DFT results

At the DFT-PBE level, InVP₂Br₂ [P6̄m2, no. 187] (-3% uniaxial strain parallel to [11̄00]) shows a density of states within about 0.2 eV of the Fermi level of 0.575 states/eV per atom.

According to DFT-PBE, Sr₂AsH [P4/mmm, no. 123] has a lowest optical phonon at the zone centre (negative if imaginary) of -26.47 cm⁻¹.

At the DFT-r2SCAN level, an atomically thin sheet of SnBi₂Te₄ shows an ionization potential of 5.1 eV.

At the DFT-PBEsol level, InGaAs₂ [P3m1, no. 156] shows a lattice constant a of 4.139 Å, a lattice constant c of 20.54 Å, a density of 5.465 g/cm³, a mean distance to the nearest neighbour of 2.510 Å and a shortest distance from Ga to another atom of 2.455 Å.

According to revTPSS, TiW₂MoS₈ [P3m1, no. 156] has a density of states within about 0.4 eV of the Fermi level of 0.131 states/eV per atom.

According to WC, Ga2InN3 [R3] has a calculated smallest direct gap of 0.826 eV.

At the GLLB-SC level, InScO3 [P3m1] shows a mean electron effective mass of 0.41 electron masses.

According to LAK, LuCo₃B₂ [P6/mmm, no. 191] has a density of states within about 0.2 eV of the Fermi level of 0.549 states/eV per atom.

According to DFT-PBEsol, BaSrTi₂O₆ [Imm2, no. 44] has a volume of 12 Å³ per atom.

At the WC level, AgI [Fm3̄m, no. 225] shows a mean electron effective mass of 0.27 electron masses. When AgI (phase not stated) is measured, the electron mass is 0.53 m_e (weighted average over directions).

At the DFT-PBEsol level, HfZrO₄ [P4̄m2, no. 115] (-2% biaxial strain parallel to (001)) shows a strain normal to the (001) plane of 0.960 %.

According to DFT-PBE, Co20Zn3C6 [Fm-3m] has a largest spin moment on one atom of 1.240 μB.

At the DFT-PBE level, CoFe₂O₄ [Fd3̄m, no. 227] (ε_biax = +1.5% in the (001) plane, all other strains zero) shows a density of states within about 0.4 eV of the Fermi level of 0.731 states/eV per atom, a spin polarisation near the Fermi level of -95.02 % and a largest spin moment on one atom of 2.211 μB.

According to SevenNet-l3i5 (machine-learned potential), YLuAl₂O₆ [P2₁/c, no. 14] (remark: without LO-TO splitting) has a highest zone-center phonon frequency of 817 cm⁻¹.

At the DFT-r2SCAN level, IrCuAl [P3m1, no. 156] (remark: doubtful: it includes the strain energy of another functional's geometry) shows a formation energy of -0.3 eV per atom.

At the PBEsol+D3(BJ) level, InGaAsSb [Pmm2, no. 25] (+3% biaxial strain parallel to (001)) shows an energy relative to the unstrained cell of 11.59 meV/atom and a mean in-plane stress, positive in tension of 2.073 GPa.